At the MACE-MPA-0 (machine-learned potential) level, Fe2Co4PbSi (space group R-3m) shows an elastic tensor component C44 of 58.63 GPa, an isotropic Poisson ratio (VRH) of 0.334, a polycrystalline longitudinal elastic wave velocity vl of 5.215 km/s, a polycrystalline shear wave velocity of 2.601 km/s and a Debye temperature from elastic constants of 372.3 K. According to GFN1-xTB (tight binding), SiSn (space group P6_3mc) has an elastic tensor component C44 of 18.21 GPa, an isotropic Poisson ratio (VRH) of 0.349, a HV (empirical estimate) of 3.232 GPa, a polycrystalline longitudinal elastic wave velocity vl of 4.560 km/s, a polycrystalline shear wave velocity of 2.198 km/s and a Debye temperature from elastic constants of 243.7 K.